Computed values

When Ag on Ga's site in chalcopyrite AgGaS2 (I-42d) is calculated with DD-RSH-CAM (remark: further charges may be stable), the transition level above valence band (0/-1) is 0.87 eV, the transition level below conduction band (0/-1) is 1.92 eV, the transition level above valence band (-1/-2) is 1.45 eV and the transition level below conduction band (-1/-2) is 1.34 eV.